Computed values

SrPtGa₃ [C2/c, No. 15], Li at the Ga position (LiGa) (5-fold site), 1 in 18 by DFT (r2SCAN) → substitution energy 0.8 eV
Cs₃MnH₅ [I4/mcm, No. 140], K at the Cs position (KCs) (8-fold site), 1 in 12 by DFT-PBEsol → substitution energy 0.1 eV
Ti₂InN [R3̄m, No. 166], Sn at the In position (SnIn), 1 in 7 by mBEEF (remark: doubtful: it includes the strain energy of another functional's geometry) → substitution energy 0.1 eV
Nb₂AlC MAX phase, As at the Nb position (AsNb), 1 in 16 by DFT-PBEsol → substitution energy 4.3 eV